Computed values

## amorphous InGaZnO₄, O atom (neighbours Ga at 1.81 Å (which has 4 O), Zn at 1.97 Å (5 O), In at 2.10 Å (4 O); 3.81 Å from the defect) at interstitial H (charge -1; as H on metal; nearest metals Ga at 1.8 Å, In at 2.0 Å, Zn at 2.3 Å, Ga at 2.9 Å and In at 3.2 Å)
HSE06 on r2SCAN geometries results
remark: such values missed their lab check; a learned potential made the glass; usually not the lowest form at this charge; includes a lasting rearrangement of the glass
quadrupole coupling C_Q of ¹⁷O: 5.32 MHz
field-gradient asymmetry η: 0.49